compound & symmetry & method & remark & volume [Å³/atom] \\
\hline
CuAgTi$_2$ & P4mm & EAM (force field) & doubtful: it relaxed to a cell whose proportions differ from the given one's by over 8% & 16 \\